First-principles data

Compound; Symmetry; Theory; Result
intermetallic Y4ScAg3; No. 47; r2SCAN meta-GGA; "mean Bader basin volume V_Bader of Y 19.0 Å³; mean Bader basin volume V_Bader of Sc 23.4 Å³; mean Bader basin volume V_Bader of Ag 33.3 Å³"
MgIr2Si (magnesium iridium silicide); No. 123; r2SCAN meta-GGA; "mean Bader basin volume V_Bader of Mg 5.2 Å³; mean Bader basin volume V_Bader of Ir 21.7 Å³; mean Bader basin volume V_Bader of Si 7.3 Å³"
Y6CSe3S2; No. 12; r2SCAN meta-GGA; "mean Bader basin volume V_Bader of Y 15.4 Å³; mean Bader basin volume V_Bader of C 22.1 Å³; mean Bader basin volume V_Bader of Se 31.2 Å³; mean Bader basin volume V_Bader of S 26.8 Å³"
C12H14O4Zn; Cc; r2SCAN+rVV10; "mean Bader basin volume V_Bader of Zn 11.0 Å³; mean Bader basin volume V_Bader of H 6.8 Å³; mean Bader basin volume V_Bader of C 6.9 Å³; mean Bader basin volume V_Bader of O 16.5 Å³"
NbNi7As2 (niobium nickel arsenide); No. 139; r2SCAN meta-GGA; "mean Bader basin volume V_Bader of Nb 12.4 Å³; mean Bader basin volume V_Bader of Ni 12.0 Å³; mean Bader basin volume V_Bader of As 15.8 Å³"
intermetallic Y6Au5Sn; No. 65; r2SCAN meta-GGA; "mean Bader basin volume V_Bader of Y 15.9 Å³; mean Bader basin volume V_Bader of Au 31.1 Å³; mean Bader basin volume V_Bader of Sn 33.1 Å³"
C14H9IN4O2; No. 2; r2SCAN+rVV10; "mean Bader basin volume V_Bader of C 10.2 Å³; mean Bader basin volume V_Bader of H 6.0 Å³; mean Bader basin volume V_Bader of O 16.1 Å³; mean Bader basin volume V_Bader of N 11.5 Å³; mean Bader basin volume V_Bader of I 42.7 Å³"
K2SiN2; No. 72; r2SCAN meta-GGA; "mean Bader basin volume V_Bader of K 19.1 Å³; mean Bader basin volume V_Bader of Si 3.5 Å³; mean Bader basin volume V_Bader of N 20.3 Å³"
TaRuAs (tantalum ruthenium arsenide); No. 187; r2SCAN meta-GGA; "mean Bader basin volume V_Bader of Ta 13.6 Å³; mean Bader basin volume V_Bader of Ru 16.3 Å³; mean Bader basin volume V_Bader of As 15.7 Å³"
BaLa4Si3O13; No. 173; r2SCAN meta-GGA; "mean Bader basin volume V_Bader of Ba 21.9 Å³; mean Bader basin volume V_Bader of La 18.6 Å³; mean Bader basin volume V_Bader of Si 2.8 Å³; mean Bader basin volume V_Bader of O 15.3 Å³"
Tb2Rh3Si5 (terbium rhodium silicide); No. 15; r2SCAN meta-GGA; "mean Bader basin volume V_Bader of Tb 15.9 Å³; mean Bader basin volume V_Bader of Rh 19.5 Å³; mean Bader basin volume V_Bader of Si 14.5 Å³"
Y2TiNi3Ge4 (yttrium titanium nickel germanide); No. 115; r2SCAN meta-GGA; "mean Bader basin volume V_Bader of Y 15.2 Å³; mean Bader basin volume V_Bader of Ti 11.3 Å³; mean Bader basin volume V_Bader of Ni 15.4 Å³; mean Bader basin volume V_Bader of Ge 19.6 Å³"
C9H16O4; C2/c; r2SCAN+rVV10; "mean Bader basin volume V_Bader of C 7.5 Å³; mean Bader basin volume V_Bader of H 5.8 Å³; mean Bader basin volume V_Bader of O 15.8 Å³"
La5BiSb4 (lanthanum bismuth antimonide); No. 166; r2SCAN+rVV10; "mean Bader basin volume V_Bader of La 24.6 Å³; mean Bader basin volume V_Bader of Bi 46.8 Å³; mean Bader basin volume V_Bader of Sb 45.4 Å³"
HfZrCuGe4 (hafnium zirconium copper germanide); No. 63; r2SCAN meta-GGA; "mean Bader basin volume V_Bader of Hf 14.3 Å³; mean Bader basin volume V_Bader of Zr 14.2 Å³; mean Bader basin volume V_Bader of Cu 12.8 Å³; mean Bader basin volume V_Bader of Ge 19.5 Å³"
Ca8CuZn2; C2/m; r2SCAN meta-GGA; "mean Bader basin volume V_Bader of Ca 20.3 Å³; mean Bader basin volume V_Bader of Cu 62.9 Å³; mean Bader basin volume V_Bader of Zn 60.3 Å³"